## threefold-coordinated Si atom with one dangling bond and three Si neighbours, near the interface between HfO2 and Si(001), 0.6 Å into the Si from interface 1, the upper (001) face of Si against HfO2, total charge 0, reaction: among the atoms of Si• + HF, a step that breaks Si-Si, Hf-F and O-H and forms Si-F, Si-H and O-Hf
r2SCAN+rVV10 + transition-state theory with a kT/h prefactor results
remark: one path at one site in one model; a more direct path may be much lower; an end point may not be fully relaxed; more than one step, with one saddle converged; not checked against measurements
base-10 logarithm of the zero-point-corrected forward rate in s⁻¹ at 125 °C: -4.3
base-10 logarithm of the zero-point-corrected forward rate in s⁻¹ at 400 °C: 3.0

## intact Si–O bond close to the interface between amorphous SiO2 and the amorphous InGaZnO4 beneath it (model 2), 2.1 Å into the amorphous SiO2 from interface 1, total charge 0, reaction: Si-O + NH3 → Si-NH2 + H-O
r2SCAN + transition-state theory with a kT/h prefactor results
remark: one path at one site in one model; may include a change elsewhere in the stack; not checked against measurements
base-10 logarithm of the zero-point-corrected forward rate in s⁻¹ at 125 °C: -10.4
base-10 logarithm of the zero-point-corrected forward rate in s⁻¹ at 400 °C: -0.6
base-10 logarithm of the reverse rate constant (s⁻¹) including zero-point energy at 125 °C: -2.5
base-10 logarithm of the reverse rate constant (s⁻¹) including zero-point energy at 400 °C: 4.0

## SiO2 on Si(110), Si dangling bond (backed by three Si, a centre of the Pb family) near the interface, 0.7 Å into the Si from interface 2, total charge 0, reaction: Si• + H2 → Si-H + H
HISS + transition-state theory with a kT/h prefactor results
remark: one path at one site in one model; the bonds that change differ from those named; the released atom ends up bonded, not free; the same calculation in HSE06 missed its lab check
base-10 logarithm of the zero-point-corrected forward rate in s⁻¹ at 125 °C: 1.2
base-10 logarithm of the zero-point-corrected forward rate in s⁻¹ at 400 °C: 6.2
base-10 logarithm of the reverse rate constant (s⁻¹) including zero-point energy at 125 °C: 6.6
base-10 logarithm of the reverse rate constant (s⁻¹) including zero-point energy at 400 °C: 9.4

## Si dangling bond back-bonded to three C atoms near the interface of SiO2 on the polar faces of 4H-SiC (model 3), 0.6 Å into the 4H-SiC from interface 1, the Si face, (0001), of 4H-SiC against SiO2, total charge 0, reaction: Si-H → bare Si + H in a nearby bond
RPBE + transition-state theory with a kT/h prefactor results
remark: one path at one site in one model; the bonds that change differ from those named; the same calculation in HSE06 missed its lab check
base-10 logarithm of the zero-point-corrected forward rate in s⁻¹ at 125 °C: -39.4
base-10 logarithm of the zero-point-corrected forward rate in s⁻¹ at 400 °C: -17.8
base-10 logarithm of the reverse rate constant (s⁻¹) including zero-point energy at 125 °C: 9.4
base-10 logarithm of the reverse rate constant (s⁻¹) including zero-point energy at 400 °C: 11.1

## an O vacancy near the interface of amorphous HfO2 on amorphous InGaZnO4, 2.4 Å into the amorphous InGaZnO4 from interface 1, total charge +2, reaction: H in the O vacancy + H on a nearby anion → the vacancy + H2
HISS + transition-state theory with a kT/h prefactor results
remark: one path at one site in one model; not checked against measurements
base-10 logarithm of the zero-point-corrected forward rate in s⁻¹ at 125 °C: 0.9
base-10 logarithm of the zero-point-corrected forward rate in s⁻¹ at 400 °C: 6.1
base-10 logarithm of the reverse rate constant (s⁻¹) including zero-point energy at 125 °C: 6.4
base-10 logarithm of the reverse rate constant (s⁻¹) including zero-point energy at 400 °C: 9.3

## V_O near the Al2O3/Si(001) interface, 0.2 Å into the amorphous Al2O3 from interface 1, the upper (001) face of Si against Al2O3, total charge 0, reaction: among the atoms of the O vacancy + H2, a step that breaks Si-Si, Al-O, O-Al, O-Al and H-H and forms Si-H, Si-H, Si-H and Al-H
r2SCAN + transition-state theory with a kT/h prefactor results
remark: one path at one site in one model; a more direct path may be much lower; not checked against measurements
base-10 logarithm of the zero-point-corrected forward rate in s⁻¹ at 125 °C: -8.5
base-10 logarithm of the zero-point-corrected forward rate in s⁻¹ at 400 °C: 0.5
base-10 logarithm of the reverse rate constant (s⁻¹) including zero-point energy at 125 °C: -1.1
base-10 logarithm of the reverse rate constant (s⁻¹) including zero-point energy at 400 °C: 4.9

## near-interface regular Zn–O bond, a-HfO2 on a-In3GaZn2O8, 0.9 Å into the amorphous HfO2 from interface 1, total charge 0, reaction: Zn-O + H2 → Zn-H + H-O
r2SCAN+rVV10 + transition-state theory with a kT/h prefactor results
remark: one path at one site in one model; the bonds that change differ from those named; not checked against measurements
base-10 logarithm of the zero-point-corrected forward rate in s⁻¹ at 125 °C: 0.9
base-10 logarithm of the zero-point-corrected forward rate in s⁻¹ at 400 °C: 6.1
base-10 logarithm of the reverse rate constant (s⁻¹) including zero-point energy at 125 °C: 4.5
base-10 logarithm of the reverse rate constant (s⁻¹) including zero-point energy at 400 °C: 8.1

## an O vacancy near the interface of amorphous HfO2 on amorphous InGaZn4O7, 2.9 Å into the amorphous InGaZn4O7 from interface 2, total charge 0, reaction: the O vacancy + H2 → 2 H on its cations
r2SCAN+rVV10 + transition-state theory with a kT/h prefactor results
remark: one path at one site in one model; the reactants have a lower arrangement; not checked against measurements
base-10 logarithm of the zero-point-corrected forward rate in s⁻¹ at 125 °C: 9.0
base-10 logarithm of the zero-point-corrected forward rate in s⁻¹ at 400 °C: 10.9

## dangling bond on a silicon atom with two Si and one O nearest neighbors, in the vicinity of the HfSiO4/Si(001) interface, 0.6 Å into the Si from interface 2, the lower (001) face of Si against HfSiO4, total charge 0, reaction: Si• + HF → Si-F + H
r2SCAN + transition-state theory with a kT/h prefactor results
remark: one path at one site in one model; the released atom ends up bonded, not free; not checked against measurements
base-10 logarithm of the zero-point-corrected forward rate in s⁻¹ at 125 °C: -0.3
base-10 logarithm of the zero-point-corrected forward rate in s⁻¹ at 400 °C: 5.3
base-10 logarithm of the reverse rate constant (s⁻¹) including zero-point energy at 125 °C: -10.8
base-10 logarithm of the reverse rate constant (s⁻¹) including zero-point energy at 400 °C: -0.9

## dangling bond on a germanium atom with two Ge and one O nearest neighbors, in the vicinity of the GeO2/Ge(001) interface, 0.9 Å into the Ge from interface 1, total charge 0, reaction: Ge• + H2 → Ge-H + H
LC-ωPBE + transition-state theory with a kT/h prefactor results
remark: one path at one site in one model; the released atom ends up bonded, not free; not checked against measurements
base-10 logarithm of the zero-point-corrected forward rate in s⁻¹ at 125 °C: -0.3
base-10 logarithm of the zero-point-corrected forward rate in s⁻¹ at 400 °C: 5.3

## Si2=N• dangling bond near the Si3N4/polar GaN interfaces, 2.4 Å into the amorphous Si3N4 from interface 2, the N face, (000-1), of GaN against Si3N4, total charge 0, reaction: N• + H2 → N-H + H
r2SCAN + transition-state theory with a kT/h prefactor results
remark: one path at one site in one model; the released atom ends up bonded, not free; not checked against measurements
base-10 logarithm of the zero-point-corrected forward rate in s⁻¹ at 125 °C: 3.2
base-10 logarithm of the zero-point-corrected forward rate in s⁻¹ at 400 °C: 7.4

## Ge2Si≡Si• center near the interface of HfO2/SiO2 with Si0.75Ge0.25(001) coherently strained to Si, 0.6 Å into the Si0.75Ge0.25 from interface 4, the lower (001) face of Si0.75Ge0.25 against SiO2, total charge 0, reaction: Si-F + H2O → Si-OH + HF
r2SCAN + transition-state theory with a kT/h prefactor results
remark: one path at one site in one model; not checked against measurements
base-10 logarithm of the zero-point-corrected forward rate in s⁻¹ at 125 °C: -6.3
base-10 logarithm of the zero-point-corrected forward rate in s⁻¹ at 400 °C: 1.8
base-10 logarithm of the reverse rate constant (s⁻¹) including zero-point energy at 125 °C: -3.1
base-10 logarithm of the reverse rate constant (s⁻¹) including zero-point energy at 400 °C: 3.7

## O vacancy near the interface of monoclinic-phase HfO2(001) on an amorphous SiO2 layer, 1.5 Å into the monoclinic HfO2 from interface 1, total charge +1, reaction: H in the O vacancy → the vacancy + H on a nearby anion
HSE06 + transition-state theory with a kT/h prefactor results
remark: one path at one site in one model; not checked against measurements
base-10 logarithm of the zero-point-corrected forward rate in s⁻¹ at 125 °C: -16.7
base-10 logarithm of the zero-point-corrected forward rate in s⁻¹ at 400 °C: -4.3
base-10 logarithm of the reverse rate constant (s⁻¹) including zero-point energy at 125 °C: 7.9
base-10 logarithm of the reverse rate constant (s⁻¹) including zero-point energy at 400 °C: 10.2

## an O vacancy near the interface of amorphous Al2O3 on bixbyite In2O3(001), 7.3 Å into the bixbyite In2O3 from interface 1, total charge +1, reaction: H in the O vacancy → the vacancy + H on a nearby anion
HSE06 + transition-state theory with a kT/h prefactor results
remark: one path at one site in one model; not checked against measurements
base-10 logarithm of the zero-point-corrected forward rate in s⁻¹ at 125 °C: -7.7
base-10 logarithm of the zero-point-corrected forward rate in s⁻¹ at 400 °C: 0.9
base-10 logarithm of the reverse rate constant (s⁻¹) including zero-point energy at 125 °C: 5.2
base-10 logarithm of the reverse rate constant (s⁻¹) including zero-point energy at 400 °C: 8.6

## a regular Si-Si bond near the interface of SiO2 on Si0.75Ge0.25(001) strained to Si, 1.6 Å into the Si0.75Ge0.25 from interface 1, total charge 0, reaction: Si-Si + NH3 → Si-NH2 + H-Si
r2SCAN+rVV10 + transition-state theory with a kT/h prefactor results
remark: one path at one site in one model; the start differs between HSE06 and r2SCAN; not checked against measurements
base-10 logarithm of the zero-point-corrected forward rate in s⁻¹ at 125 °C: -15.0
base-10 logarithm of the zero-point-corrected forward rate in s⁻¹ at 400 °C: -3.3

## N vacancy near the h-BN/monolayer MoS2 interface, 1.8 Å into the h-BN from interface 1, total charge +2, reaction: H in the N vacancy → the vacancy + H on a nearby anion
r2SCAN+rVV10 + transition-state theory with a kT/h prefactor results
remark: one path at one site in one model; more than one step, with one saddle converged; not checked against measurements
base-10 logarithm of the zero-point-corrected forward rate in s⁻¹ at 125 °C: -3.5
base-10 logarithm of the zero-point-corrected forward rate in s⁻¹ at 400 °C: 3.4
base-10 logarithm of the reverse rate constant (s⁻¹) including zero-point energy at 125 °C: 6.8
base-10 logarithm of the reverse rate constant (s⁻¹) including zero-point energy at 400 °C: 9.5

## a regular Si-O bond near the interface of amorphous ZrO2 on amorphous SiO2, 1.4 Å into the amorphous SiO2 from interface 1, total charge 0, reaction: Si-O + H2 → Si-H + H-O
r2SCAN+rVV10 + transition-state theory with a kT/h prefactor results
remark: one path at one site in one model; not checked against measurements
base-10 logarithm of the zero-point-corrected forward rate in s⁻¹ at 125 °C: -38.3
base-10 logarithm of the zero-point-corrected forward rate in s⁻¹ at 400 °C: -17.1

## V_O defect in the interface region of a-Al2O3 on a-InGaZn4O7, 6.4 Å into the amorphous InGaZn4O7 from interface 1, total charge +1, reaction: H in the O vacancy → the vacancy + H on a nearby anion
HISS + transition-state theory with a kT/h prefactor results
remark: one path at one site in one model; not checked against measurements
base-10 logarithm of the zero-point-corrected forward rate in s⁻¹ at 125 °C: -0.4
base-10 logarithm of the zero-point-corrected forward rate in s⁻¹ at 400 °C: 5.3

## V_O defect in the interface region of a-Al2O3 on a-InGaZnO4, 0.7 Å into the amorphous InGaZnO4 from interface 2, total charge +2, reaction: H in the O vacancy + H on a nearby anion → the vacancy + H2
r2SCAN + transition-state theory with a kT/h prefactor results
remark: one path at one site in one model; may include a change elsewhere in the stack; not checked against measurements
base-10 logarithm of the zero-point-corrected forward rate in s⁻¹ at 125 °C: 1.4
base-10 logarithm of the zero-point-corrected forward rate in s⁻¹ at 400 °C: 6.3
base-10 logarithm of the reverse rate constant (s⁻¹) including zero-point energy at 125 °C: 10.7
base-10 logarithm of the reverse rate constant (s⁻¹) including zero-point energy at 400 °C: 11.8

## a Si dangling bond (backed by two N and one O) near the interface of Si2N2O on Si(001), 3.5 Å into the amorphous Si2N2O from interface 1, total charge +1, reaction: among the atoms of Si-H + H on an anion, a step that breaks O-H and forms H-H
HSE06 + transition-state theory with a kT/h prefactor results
remark: one path at one site in one model; a more direct path may be much lower; the H2 is bound to the site; not checked against measurements
base-10 logarithm of the zero-point-corrected forward rate in s⁻¹ at 125 °C: 5.7
base-10 logarithm of the zero-point-corrected forward rate in s⁻¹ at 400 °C: 8.9

## O vacancy near the amorphous Al2O3/β-Ga2O3(-201) interface, 1.1 Å into the amorphous Al2O3 from interface 1, total charge +1, reaction: H in the O vacancy → the vacancy + H on a nearby anion
HISS + transition-state theory with a kT/h prefactor results
remark: one path at one site in one model; not checked against measurements
base-10 logarithm of the zero-point-corrected forward rate in s⁻¹ at 125 °C: -16.4
base-10 logarithm of the zero-point-corrected forward rate in s⁻¹ at 400 °C: -4.2

## regular Al-O bond near the interface of Al2O3 on GaN(0001), 1.6 Å into the amorphous Al2O3 from interface 1, the Ga face, (0001), of GaN against Al2O3, total charge 0, reaction: Al-O + H2O → Al-OH + H-O
r2SCAN + transition-state theory with a kT/h prefactor results
remark: one path at one site in one model; the bonds that change differ from those named; a higher saddle may be missing; more than one step, with one saddle converged; not checked against measurements
base-10 logarithm of the zero-point-corrected forward rate in s⁻¹ at 125 °C: -0.2
base-10 logarithm of the zero-point-corrected forward rate in s⁻¹ at 400 °C: 5.4
base-10 logarithm of the reverse rate constant (s⁻¹) including zero-point energy at 125 °C: 6.0
base-10 logarithm of the reverse rate constant (s⁻¹) including zero-point energy at 400 °C: 9.1

## a Ge dangling bond (backed by two Si and one Ge) near the interface of SiO2 on relaxed Si0.5Ge0.5(001), 0.9 Å into the Si0.5Ge0.5 from interface 1, total charge +1, reaction: Ge-H + H on an anion → bare Ge + H2
HISS + transition-state theory with a kT/h prefactor results
remark: one path at one site in one model; the reactants have a lower arrangement; the same calculation in HSE06 missed its lab check
base-10 logarithm of the zero-point-corrected forward rate in s⁻¹ at 125 °C: 4.8
base-10 logarithm of the zero-point-corrected forward rate in s⁻¹ at 400 °C: 8.3

## Si dangling bond with two N and one O back bonds near the Si(001)/Si4O5N2 interface, 1.9 Å into the amorphous Si4O5N2 from interface 1, total charge 0, reaction: Si-H + HCl → Si-Cl + H2
r2SCAN+rVV10 + transition-state theory with a kT/h prefactor results
remark: one path at one site in one model; not checked against measurements
base-10 logarithm of the zero-point-corrected forward rate in s⁻¹ at 125 °C: -8.6
base-10 logarithm of the zero-point-corrected forward rate in s⁻¹ at 400 °C: 0.4
base-10 logarithm of the reverse rate constant (s⁻¹) including zero-point energy at 125 °C: -14.0
base-10 logarithm of the reverse rate constant (s⁻¹) including zero-point energy at 400 °C: -2.8

## an O vacancy near the interface of SiO2 on GaN(1-100), 0.7 Å into the amorphous SiO2 from interface 1, total charge +1, reaction: H in the O vacancy → the vacancy + H on a nearby anion
HISS + transition-state theory with a kT/h prefactor results
remark: one path at one site in one model; not checked against measurements
base-10 logarithm of the zero-point-corrected forward rate in s⁻¹ at 125 °C: -7.0
base-10 logarithm of the zero-point-corrected forward rate in s⁻¹ at 400 °C: 1.4
base-10 logarithm of the reverse rate constant (s⁻¹) including zero-point energy at 125 °C: 7.9
base-10 logarithm of the reverse rate constant (s⁻¹) including zero-point energy at 400 °C: 10.2

## V_O defect in the interface region of a-HfO2 on a-In2O3, 6.5 Å into the amorphous In2O3 from interface 2, total charge +1, reaction: H in the O vacancy → the vacancy + H on a nearby anion
HSE06 + transition-state theory with a kT/h prefactor results
remark: one path at one site in one model; not checked against measurements
base-10 logarithm of the zero-point-corrected forward rate in s⁻¹ at 125 °C: -3.1
base-10 logarithm of the zero-point-corrected forward rate in s⁻¹ at 400 °C: 3.6
base-10 logarithm of the reverse rate constant (s⁻¹) including zero-point energy at 125 °C: -11.9
base-10 logarithm of the reverse rate constant (s⁻¹) including zero-point energy at 400 °C: -1.6

## regular Al-O bond near the interface of Al2O3 on As-terminated In0.5Ga0.5As(001), 1.0 Å into the amorphous Al2O3 from interface 1, the upper As-terminated (001) face of In0.5Ga0.5As against Al2O3, total charge 0, reaction: Al-O + H2 → Al-H + H-O
HSE06 + transition-state theory with a kT/h prefactor results
remark: one path at one site in one model; the bonds that change differ from those named; not checked against measurements
base-10 logarithm of the zero-point-corrected forward rate in s⁻¹ at 125 °C: -14.0
base-10 logarithm of the zero-point-corrected forward rate in s⁻¹ at 400 °C: -2.8

## near-interfacial O vacancy in the am-Al2O3/ZnO(11-20) heterostructure, 5.3 Å into the amorphous Al2O3 from interface 1, total charge +1, reaction: H in the O vacancy → the vacancy + H on a nearby anion
HISS + transition-state theory with a kT/h prefactor results
remark: one path at one site in one model; not checked against measurements
base-10 logarithm of the zero-point-corrected forward rate in s⁻¹ at 125 °C: -26.1
base-10 logarithm of the zero-point-corrected forward rate in s⁻¹ at 400 °C: -9.9

## a Ge dangling bond (backed by three Ge) near the interface of SiO2 on Ge(001), 0.7 Å into the Ge from interface 1, total charge 0, reaction: Ge• + H2 → Ge-H + H
r2SCAN+rVV10 + transition-state theory with a kT/h prefactor results
remark: one path at one site in one model; not checked against measurements
base-10 logarithm of the zero-point-corrected forward rate in s⁻¹ at 125 °C: -5.0
base-10 logarithm of the zero-point-corrected forward rate in s⁻¹ at 400 °C: 2.5